compound	space group	theory	result	lab value
Cs2RbNa2H5	I4/mmm	r2SCAN+rVV10	ρ 2.91 g/cm^3; decomposition energy (negative if stable) 6 meV atom⁻¹; atomization energy per atom 1.92 eV per atom	-
DyBi2O4Br	P4/mmm, #123	r2SCAN	ρ 8.63 g/cm^3; decomposition energy (negative if stable) -72 meV atom⁻¹	-
LaReSi	P4/nmm, #129	r2SCAN	ρ 8.82 g/cm^3; atomization energy per atom 5.82 eV per atom; density of states at the Fermi energy 0.835 per eV per atom	-
SnWO4	Ama2	r2SCAN	ρ 7.37 g/cm^3; atomization energy per atom 5.73 eV per atom	-
SrO2 (strontium dioxide)	Immm, #71	r2SCAN+rVV10	ρ 4.41 g/cm^3; atomization energy per atom 4.68 eV per atom	SrO2 (I4/mmm): density 4.78 g/cm³
KPd3Pb2	P6mm, #183	PBEsol	ρ 9.60 g/cm^3; density of states at the Fermi energy 0.70 per eV per atom	-
sulvanite Cu3NbTe4	P-43m, #215	r2SCAN	ρ 6.22 g/cm^3; decomposition energy (negative if stable) -101 meV atom⁻¹; atomization energy per atom 3.76 eV per atom	-
RbPb(CO3)F	P-6m2	r2SCAN	ρ 5.13 g/cm^3; decomposition energy (negative if stable) -34 meV atom⁻¹; atomization energy per atom 4.87 eV per atom	-
Ca2InGe2	P4/mbm	r2SCAN	ρ 4.71 g/cm^3; atomization energy per atom 3.49 eV per atom; density of states at the Fermi energy 0.394 per eV per atom	-
CaFe2P2	I4/mmm	r2SCAN	ρ 4.43 g/cm^3; decomposition energy (negative if stable) -48 meV atom⁻¹; atomization energy per atom 4.39 eV per atom; density of states at the Fermi energy 0.11 per eV per atom	-
MgCu4P2	R-3m, #166	r2SCAN	ρ 5.91 g/cm^3; atomization energy per atom 3.64 eV per atom; density of states at the Fermi energy 0.148 per eV per atom	-
NaLi4ReO6	C2, #5	r2SCAN	ρ 4.93 g/cm^3; decomposition energy (negative if stable) 40 meV atom⁻¹; atomization energy per atom 4.72 eV per atom	-
PNO5	Pnma, #62	r2SCAN+rVV10	ρ 2.45 g/cm^3; atomization energy per atom 4.35 eV per atom	-
Na3PO4 (sodium orthophosphate)	Pmn21, #31	r2SCAN	ρ 2.51 g/cm^3; decomposition energy (negative if stable) 13 meV atom⁻¹; atomization energy per atom 4.60 eV per atom	Na3PO4 (P-421c): cohesive energy 3550.7 kJ/mol, or 4.6 eV per atom (enthalpy of atomisation at 298.15 K)
low-temperature monoclinic bismuth orthophosphate	-	PBEsol	ρ 6.84 g/cm^3	BiPO4 (P21/m): density 6.323 g/cm³
TiTa2SnH2	Pmmm, #47	r2SCAN	ρ 11.31 g/cm^3; decomposition energy (negative if stable) 60 meV atom⁻¹; atomization energy per atom 5.00 eV per atom; density of states at the Fermi energy 0.21 per eV per atom	-